Computed values

1. RuAl(110) with 1.0 Br per nm² on its terrace, etch step *Ru + *Br → RuBr(g) (the Ru is an adatom, and takes Br from the terrace), 1.00 nm² cell: transition-state theory on r²SCAN+rVV10 (remark: not checked against measurements; r2SCAN+rVV10's magnetism here may be an artefact; the products lie above the transition state) decimal logarithm of the rate constant for surmounting the barrier (s⁻¹) at T = 25 °C 9.4, decimal logarithm of the rate constant for surmounting the barrier (s⁻¹) at T = 250 °C 10.7, decimal logarithm of the rate constant for surmounting the barrier (s⁻¹) at T = 600 °C 11.4
2. amorphous Si3N4 with 4.3 NH2 and 4.3 NH per nm², reaction NH2* + H2O2 → OOH* + NH3 (surface group's replacement), simulation cell of area 1.16 nm²: transition-state theory on r²SCAN+rVV10 (remark: not checked against measurements; its edge-sharing tetrahedra may be unusually reactive; one patch of a glass that a learned potential made) base-10 logarithm of the forward reaction rate constant (s⁻¹) from the adsorbed complex at 400 °C 3.2
3. Si(001) 2×1 surface without co-adsorbates, reaction SiHCl2* → SiHCl* + Cl* (decomposition of an adsorbed fragment; the group's Cl moves to a surface Si atom that is bonded to its site, and its Si atom bonds to a surface Si atom that is bonded to its site) at neighbouring atoms of two dimers in one row (Si-SiHCl2 and Si-H), surface supercell of 2.36 nm²: transition-state theory on rev-vdW-DF2//r²SCAN+rVV10 (remark: r2SCAN+rVV10 missed its lab check on barriers; the reference surface isn't in its lowest form; the reference surface relaxed to a lower form) decadic logarithm of the kinetic constant for passing over the barrier, k in s⁻¹, at 400 °C 7.2, decadic logarithm of the kinetic constant for passing over the barrier, k in s⁻¹, at 600 °C 8.5, decadic logarithm of the kinetic constant for passing over the barrier, k in s⁻¹, at 800 °C 9.3, decadic logarithm of the kinetic constant for passing over the barrier, k in s⁻¹, at 1000 °C 9.9
4. α-cristobalite SiO2(101) with 4.9 single silanols per nm², reaction O-SiMe(OMe)2* + H2O → O-SiMe(OH)(OMe)* + MeOH (co-reactant's ligand exchange; following O-H* + SiMe(OMe)3 → O-SiMe(OMe)2* + MeOH; the grafted Si is bonded to one O of the surface), 1.63 nm² cell: transition-state theory on RPBE//r²SCAN+rVV10 (remark: r2SCAN+rVV10 missed its lab check on barriers; a higher saddle may lie on the way) base-10 logarithm of the forward reaction rate constant (s⁻¹) from the adsorbed complex at 300 °C -1.1, base-10 logarithm of the forward reaction rate constant (s⁻¹) from the adsorbed complex at 400 °C 0.6
5. unpassivated Cu(111) surface, reaction Co(C5H5)(CO)* → Co(C5H5)* + CO* (further dissociation; following CoCp(CO)2 → Co(C5H5)(CO)* + CO*; the grafted Co is bonded to three Cu of the surface), surface supercell of 0.88 nm²: transition-state theory on RPBE//r²SCAN+rVV10 (remark: not checked against measurements) decadic logarithm of the kinetic constant for passing over the barrier, k in s⁻¹, at 100 °C -0.7, decadic logarithm of the kinetic constant for passing over the barrier, k in s⁻¹, at 200 °C 2.3, decadic logarithm of the kinetic constant for passing over the barrier, k in s⁻¹, at 300 °C 4.2, decadic logarithm of the kinetic constant for passing over the barrier, k in s⁻¹, at 400 °C 5.6
6. hydroxylated monoclinic HfO2(001) surface bearing 7.6 bridging OH per nm², reaction O-H* + O-ZnEt* → (O)2Zn* + C2H6 (later ligand exchange; following O-H* + ZnEt2 → O-ZnEt* + C2H6; the grafted Zn is bonded to two O and one OH of the surface), simulation cell of area 1.06 nm²: transition-state theory on r²SCAN+rVV10 (remark: this method missed its lab check on barriers) barrier-crossing rate constant at 100 °C expressed as log10(k/s⁻¹) -9.0, barrier-crossing rate constant at 200 °C expressed as log10(k/s⁻¹) -4.4, barrier-crossing rate constant at 300 °C expressed as log10(k/s⁻¹) -1.5, barrier-crossing rate constant at 400 °C expressed as log10(k/s⁻¹) 0.6
7. (0001) surface of InN, hydrogen-terminated away from the reaction site, reaction OH* + H* → O* + H2(g) (elimination from an adsorbed fragment; the group's H leaves with the other site's H) at two neighbouring top atoms (In-OH and In-H), H coverage of 3/4 monolayer, surface supercell of 1.30 nm²: transition-state theory on HSE06-D3(BJ)//r²SCAN+rVV10 (remark: not checked against measurements; the surface rearranged as it relaxed) decadic logarithm of the kinetic constant for passing over the barrier, k in s⁻¹, at 400 °C 2.2, decadic logarithm of the kinetic constant for passing over the barrier, k in s⁻¹, at 550 °C 4.1, decadic logarithm of the kinetic constant for passing over the barrier, k in s⁻¹, at 700 °C 5.4
8. H-terminated Ge(111) (one H per surface Ge atom), etch step (*Ge)SiH(OH)2 → *GeH + Si(OH)2(g) (Si(OH)2 leaving), in-plane cell area of 1.25 nm²: transition-state theory on r²SCAN+rVV10 (remark: this method missed its lab check on barriers; the group first parts from its back bond) lg(k/s⁻¹) for surmounting the energy barrier at 25 °C -23.7, lg(k/s⁻¹) for surmounting the energy barrier at 250 °C -7.9, lg(k/s⁻¹) for surmounting the energy barrier at 600 °C 0.5
9. otherwise bare InSb(110), reaction CH3* + H* → CH4(g) (recombinative desorption) at two bonded surface atoms (In-CH3 and Sb-H), surface supercell of 1.80 nm²: transition-state theory on rev-vdW-DF2//r²SCAN+rVV10 (remark: r2SCAN+rVV10 missed its lab check on barriers) decadic logarithm of the kinetic constant for passing over the barrier, k in s⁻¹, at 300 °C 2.3, decadic logarithm of the kinetic constant for passing over the barrier, k in s⁻¹, at 400 °C 3.8, decadic logarithm of the kinetic constant for passing over the barrier, k in s⁻¹, at 500 °C 5.0
10. Si(001)-2×1, otherwise clean, reaction F* + H* → HF(g) (recombinative desorption) at neighbouring atoms of two dimers in one row (Si-F and Ge-H), simulation cell of area 2.36 nm²: transition-state theory on rev-vdW-DF2//r²SCAN+rVV10 (remark: r2SCAN+rVV10 missed its lab check on barriers; the reference surface relaxed to a lower form) barrier-crossing rate constant at 400 °C expressed as log10(k/s⁻¹) -1.8, barrier-crossing rate constant at 600 °C expressed as log10(k/s⁻¹) 1.7, barrier-crossing rate constant at 800 °C expressed as log10(k/s⁻¹) 3.8, barrier-crossing rate constant at 1000 °C expressed as log10(k/s⁻¹) 5.3
11. bare a-Al2O3, etch step *AlF + HF(g) → *AlF-F + H (on 1 O) (HF splitting its H-F bond; once the site has reacted with 1 HF), at a site with one Al that starts bonded to F at 1.66, O at 1.71, O at 1.79 and O at 1.83 Å, 1.11 nm² cell: transition-state theory on RPBE//r²SCAN+rVV10 (remark: not checked against measurements; one patch of a glass that a learned potential made) log10 k (k in s⁻¹, reaction from the adsorbed state, 25 °C) 9.3, log10 k (k in s⁻¹, reaction from the adsorbed state, 250 °C) 10.8, log10 k (k in s⁻¹, reaction from the adsorbed state, 600 °C) 11.6
12. unpassivated Co(0001) surface, reaction Cl* + H* → HCl (ligand's removal by adsorbed hydrogen; following HCl → Cl* + H*), surface supercell of 0.84 nm²: transition-state theory on r²SCAN+rVV10 (remark: not checked against measurements; the products lie above the transition state) decadic logarithm of the kinetic constant for passing over the barrier, k in s⁻¹, at 100 °C -12.7, decadic logarithm of the kinetic constant for passing over the barrier, k in s⁻¹, at 200 °C -6.8, decadic logarithm of the kinetic constant for passing over the barrier, k in s⁻¹, at 300 °C -3.0, decadic logarithm of the kinetic constant for passing over the barrier, k in s⁻¹, at 400 °C -0.3
13. otherwise H-covered 3C-SiC(001)-2×1, reaction PH2* → PH* + H* (decomposition of an adsorbed fragment; the group's H moves to a surface Si atom that is bonded to its site) at the two atoms of one dimer (Si-PH2 and bare Si), 1.52 nm² cell: transition-state theory on r²SCAN+rVV10 (remark: this method missed its lab check on barriers; the reference surface relaxed to a lower form) decadic logarithm of the kinetic constant for passing over the barrier, k in s⁻¹, at 1100 °C 9.5, decadic logarithm of the kinetic constant for passing over the barrier, k in s⁻¹, at 1350 °C 10.0, decadic logarithm of the kinetic constant for passing over the barrier, k in s⁻¹, at 1600 °C 10.5
14. hydroxylated rutile SnO2(110), with 4.7 terminal OH and 4.7 bridging OH per nm², etch step *Sn + *OH + HF(g) + HF(g) → *Sn-F + HF(g) + H2O(g) (HF turning OH into H2O, with a second HF as the proton's relay), in-plane cell area of 1.29 nm²: transition-state theory on rev-vdW-DF2//r²SCAN+rVV10 (remark: not checked against measurements; sensitive to the slab's thickness; the products lie above the transition state) log10 k (k in s⁻¹, reaction from the adsorbed state, 25 °C) -1.5, log10 k (k in s⁻¹, reaction from the adsorbed state, 250 °C) 4.2, log10 k (k in s⁻¹, reaction from the adsorbed state, 600 °C) 7.1
15. bare Pt(111), reaction Et* + H* → C2H6 (ligand's removal by adsorbed hydrogen; following C2H6 → Et* + H*), 1.07 nm² cell: transition-state theory on RPBE//r²SCAN+rVV10 (remark: not checked against measurements; its electronic state is in doubt) decadic logarithm of the kinetic constant for passing over the barrier, k in s⁻¹, at 100 °C 2.5, decadic logarithm of the kinetic constant for passing over the barrier, k in s⁻¹, at 200 °C 4.8, decadic logarithm of the kinetic constant for passing over the barrier, k in s⁻¹, at 300 °C 6.3, decadic logarithm of the kinetic constant for passing over the barrier, k in s⁻¹, at 400 °C 7.3
16. amorphous InGaZnO4 with 6.9 OH per nm², reaction O-H* + O-TiCl3* → (O)2TiCl2* + HCl (later ligand exchange; following O-H* + TiCl4 → O-TiCl3* + HCl; the grafted Ti is bonded to one O and one OH of the surface), 1.16 nm² cell: transition-state theory on rev-vdW-DF2//r²SCAN+rVV10 (remark: r2SCAN+rVV10 missed its lab check on barriers; one patch of a glass that a learned potential made; the products lie above the transition state) barrier-crossing rate constant at 100 °C expressed as log10(k/s⁻¹) 5.7, barrier-crossing rate constant at 200 °C expressed as log10(k/s⁻¹) 7.2, barrier-crossing rate constant at 300 °C expressed as log10(k/s⁻¹) 8.2, barrier-crossing rate constant at 400 °C expressed as log10(k/s⁻¹) 8.8
17. otherwise clean AlSb(110), reaction C2H5* + H* → C2H6(g) (recombinative desorption) at two bonded surface atoms (Al-C2H5 and Sb-H), 1.61 nm² cell: transition-state theory on RPBE//r²SCAN+rVV10 (remark: r2SCAN+rVV10 missed its lab check on barriers) decadic logarithm of the kinetic constant for passing over the barrier, k in s⁻¹, at 400 °C 4.6, decadic logarithm of the kinetic constant for passing over the barrier, k in s⁻¹, at 550 °C 6.1, decadic logarithm of the kinetic constant for passing over the barrier, k in s⁻¹, at 700 °C 7.1
18. CdF2 (111) surface, ligand transfer F* + BCl3 → Cl* + BFCl2, which hands Cl to a top Cd atom (originally bonded to 7 F), cell area 1.50 nm²: transition-state theory on HSE06-D3(BJ)//r²SCAN+rVV10 (remark: r2SCAN+rVV10 missed its lab check on barriers; a barrierless path may exist; the saddle may be that of another motion) log10 of the surface reaction rate constant in s⁻¹ at 150 °C, from the adsorbed state 11.5, log10 of the surface reaction rate constant in s⁻¹ at 250 °C, from the adsorbed state 11.7, log10 of the surface reaction rate constant in s⁻¹ at 350 °C, from the adsorbed state 11.9
19. GaN(0001), with three F for every four top Ga atoms, ligand transfer F* + SiCl2(CH3)2 → Cl* + SiFCl(CH3)2, which hands Cl to a top Ga atom (originally bonded to 3 N and 3 F), 1.40 nm² cell: transition-state theory on r²SCAN+rVV10 (remark: this method missed its lab check on barriers; a higher saddle may lie on the way; other bonds change too; the polar slab has an unscreened field; the products lie above the transition state) log10 of the surface reaction rate constant in s⁻¹ at 150 °C, from the adsorbed state 7.7, log10 of the surface reaction rate constant in s⁻¹ at 250 °C, from the adsorbed state 8.7, log10 of the surface reaction rate constant in s⁻¹ at 350 °C, from the adsorbed state 9.3
20. anatase TiO2(101) without adsorbates, reaction ZrCl4 → ZrCl3* + Cl* (dissociative adsorption), simulation cell of area 1.16 nm²: transition-state theory on HSE06-D3(BJ)//r²SCAN+rVV10 (remark: r2SCAN+rVV10 missed its lab check on barriers; a higher saddle may lie on the way) base-10 logarithm of the forward reaction rate constant (s⁻¹) from the adsorbed complex at 100 °C 0.4, base-10 logarithm of the forward reaction rate constant (s⁻¹) from the adsorbed complex at 200 °C 3.2, base-10 logarithm of the forward reaction rate constant (s⁻¹) from the adsorbed complex at 300 °C 5.1, base-10 logarithm of the forward reaction rate constant (s⁻¹) from the adsorbed complex at 400 °C 6.4
21. HfF4 (-111) surface, ligand transfer F* + Hacac → acac* + HF, which hands acac to a top Hf atom (originally bonded to 6 F), cell area 1.78 nm²: transition-state theory on rev-vdW-DF2//r²SCAN+rVV10 (remark: r2SCAN+rVV10 missed its lab check on barriers) log10 of the surface reaction rate constant in s⁻¹ at 150 °C, from the adsorbed state 2.8, log10 of the surface reaction rate constant in s⁻¹ at 250 °C, from the adsorbed state 4.6, log10 of the surface reaction rate constant in s⁻¹ at 350 °C, from the adsorbed state 5.8
22. NH-terminated TiN(111) with NH at every N site of the next layer, reaction N-H* + AlMe2(OiPr) → N-AlMe(OiPr)* + CH4 (first ligand exchange), surface supercell of 0.93 nm²: transition-state theory on rev-vdW-DF2//r²SCAN+rVV10 (remark: r2SCAN+rVV10 missed its lab check on barriers) log10 of the surface reaction rate constant in s⁻¹, starting from the adsorbed state, at 100 °C 2.9, log10 of the surface reaction rate constant in s⁻¹, starting from the adsorbed state, at 200 °C 5.0, log10 of the surface reaction rate constant in s⁻¹, starting from the adsorbed state, at 300 °C 6.3, log10 of the surface reaction rate constant in s⁻¹, starting from the adsorbed state, at 400 °C 7.2
23. Ru(10-10) with 1.1 Cl per nm² on its terrace, etch step *RuO2 + *Cl → RuO2Cl(g) (the Ru is an adatom, and takes Cl from the terrace), 0.92 nm² cell: transition-state theory on rev-vdW-DF2//r²SCAN+rVV10 (remark: not checked against measurements; its electronic state is in doubt; r2SCAN+rVV10's magnetism here may be an artefact; the products lie above the transition state) decimal logarithm of the rate constant for surmounting the barrier (s⁻¹) at T = 25 °C 3.7, decimal logarithm of the rate constant for surmounting the barrier (s⁻¹) at T = 250 °C 7.6, decimal logarithm of the rate constant for surmounting the barrier (s⁻¹) at T = 600 °C 9.6
24. fluorinated wurtzite ZnO(10-10), with 11.9 F per nm², ligand transfer F* + Htfac → tfac* + HF (tfac = trifluoroacetylacetonate), which hands tfac to a top Zn atom (originally bonded to 4 F and 1 O), 1.34 nm² cell: transition-state theory on ωB97M-V//r²SCAN+rVV10 (remark: r2SCAN+rVV10 missed its lab check on barriers; a higher saddle may lie on the way; the barrier may be largely the molecule's release from another site; the products lie above the transition state; the surface is metastable, as it has a lower form) log10 of the surface reaction rate constant in s⁻¹ at 150 °C, from the adsorbed state 6.3, log10 of the surface reaction rate constant in s⁻¹ at 250 °C, from the adsorbed state 7.4, log10 of the surface reaction rate constant in s⁻¹ at 350 °C, from the adsorbed state 8.1